| Compound | Space group | Case | Theory | Remark | Result |
|---|---|---|---|---|---|
| AgBaGaMg | R3m | uniaxially strained by +3.6% along [0001], zero transverse strain | r2SCAN | doubtful | energy relative to the unstrained cell 6.236 meV/atom |
| AlKTe₂ | Cccm | - | r2SCAN | - | electron effective mass 0.71 electron masses |